Simulation summary

[DLPNO-CCSD(T)/CBS//B3LYP-D4 plus ωB97M-V/SMD solvation] the aqueous oxidation of the Si-H bond of Si(OSiH3)3-H (a cluster model of silicon's native oxide) by H2O2, 3 further explicit waters, etchant at 1 mol/L, multistep oxidation (remark: this method missed its lab check): relative Gibbs energy of the pre-reactive complex (25 °C, separated reactants as zero) = 39.3 kJ mol⁻¹, free energy of the adduct intermediate relative to the isolated reactants at 25 °C = 102.8 kJ mol⁻¹, ΔG(TS2) vs. separated reactants (O–H formation, Si–H and O–O scission, H transfer, 25 °C) = 126.7 kJ mol⁻¹, product-complex free energy at 25 °C, referenced to the free reactants = -429.4 kJ mol⁻¹
[hybrid DFT (HSE06)] an N vacancy near the interface of Al2O3 on Al0.25Ga0.75N(0001), 1.5 Å into the Al0.25Ga0.75N from interface 1, the Ga face, (0001), of Al0.25Ga0.75N against Al2O3, at a site bonded to 1 Al + 3 Ga (remark: one site in one model; shallow levels aren't counted; the defect moves or rebonds away from this site): q(E_F = E_VBM), Al0.25Ga0.75N = 3 e, stable charge state for the Fermi level at the Al0.25Ga0.75N conduction band minimum = 1 e
[rev-vdW-DF2//r2SCAN+rVV10] dried a-SiO2 with strained, exposed Si sites and 1.4 free OH/nm², reaction MoO2Cl2 → MoO2Cl2* (in which the surface's O-Si bond parts) at a full inhibitor layer of butanethiol (bound by BuSH → C4H9S* + H*; 0.7 per nm²), A = 1.45 nm² per cell (remark: not checked against measurements; an unconfirmed saddle; one patch of a glass that a learned potential made; the slab has a lower form): ΔE_TS (vs. separated reactants) = -0.41 eV, energy barrier with respect to the adsorbed state = 0.12 eV
[RPBE//r2SCAN+rVV10] otherwise H-covered 4H-SiC(000-1) with bilayer steps, reaction SiH4(g) → SiH3* + H* (dissociative adsorption; SiH3 goes to the C atom and H to the Si atom) at an atom of a step's edge and a top atom bonded to it (bare Si and bare C), 2.62 nm² cell (remark: r2SCAN+rVV10 missed its lab check on barriers): activation energy with respect to the adsorbed reactant = 0.19 eV, relative energy of the transition state (zero = separated reactants) = 0.37 eV, reverse barrier = 2.68 eV, overall kinetic barrier (largest cumulative energy climb between any state and a later one) = 0.37 eV
[r2SCAN+rVV10] 2H-MoS2, La-on-Mo substitution (LaMo) (remark: the spin is unsure): unpaired electron number in the q = 0 state = 1, unpaired electron number in the q = -2 state = 1, unpaired electron number in the q = -3 state = 0.0, local magnetic moment on the La atom in charge state 0, within its PAW sphere = 0.04 μ_B, local magnetic moment on the La atom in charge state -2, within its PAW sphere = 0.06 μ_B
[PBE0-D3(BJ)//ωB97X-D3(BJ)] dissociative electron capture by gaseous ZnHBr to give ZnBr⁻ and atomic hydrogen (remark: not checked against measurements): 0 K thermochemical threshold energy = 1.04 eV
[DFT (r2SCAN)] an O vacancy near the interface of amorphous Al2O3 on amorphous InGaZn4O7, 3.0 Å into the amorphous Al2O3 from interface 2, at a site bonded to 3 Al (remark: one site in one model; one charge is only metastable; the same calculation in HSE06 missed its lab check): (+1/0) charge transition level above the a-InGaZn4O7 VBM = 1.70 eV
[HSE06 band edges on the r2SCAN+rVV10 line-up] shorted PbTiO3-based FeCAP (P4mm phase, (001) orientation) with Pt(001) electrodes, 17 cation planes thick, ending in TiO2, fcc Pt strained to fit the film, abrupt single-domain model, with Hf in place of all the outermost cations at its top interface, polarized away from the top interface (remark: this method missed its lab check): n-type SBH (polarization away from the interface) = 1.04 eV, electron SBH at the interface on the head side of the polarization vector = 1.00 eV, p-type Schottky barrier with polarisation pointing away from the interface = 1.90 eV, hole injection barrier at the electrode to which the polarization points = 1.94 eV
[r2SCAN-D4//PBE0-D3(BJ)] gas-phase reaction SnEtCl3 → SnHCl3 + C2H4 (remark: not checked against measurements): enthalpy of activation at 298 K (one step) = 297.5 kJ mol⁻¹
[HISS] monoclinic ZrO2 (P21/c), Te on O's site, on the O site with 4 Zr neighbours at a mean 2.21 Å, net spin 1 μB at charge +5 and 0 μB at charge +4, in a metastable form at charge +5 (remark: it has rearranged away from the named sites; one charge is never the lowest (negative U); an unsure charge correction; this method missed its lab check): charge-state transition level (5+/4+) referenced to the VBM = 1.25 eV, charge-state transition level (5+/4+) under the CBM = 4.89 eV
[r2SCAN+rVV10] amorphous hydrogenated silicon carbide (a-SiC:H) containing 42 at.% hydrogen (Si40C44H60 model), one Xe atom, most stable site in a single supercell, center 1.5 Å from the nearest unperturbed host atom, shortest guest–host distance d(Xe–H) = 2.42 Å, static (remark: the glass is a bond-switching model): highest harmonic frequency of the guest (host atoms fixed) = 120 1/cm, 2nd highest harmonic frequency from the guest-only partial Hessian = 80 1/cm, guest harm. vib. freq. (3rd highest, glass fixed) = 80 1/cm
[r2SCAN+rVV10] bare Ru(0001), Cl atom (bonded to 3 Ru of the surface; one of 3 alike) of reacted PCl3 (split into P (on Ru) and 3 × Cl (on Ru)), coverage 0.99 per nm² (remark: other products may be lower): distance from Cl to the nearest surface Ru atom = 2.47 Å, largest Cl(adsorbate)–Ru(surface) bond distance = 2.50 Å, perpendicular height above the outermost heavy atom of the adsorbate-free substrate = 1.9 Å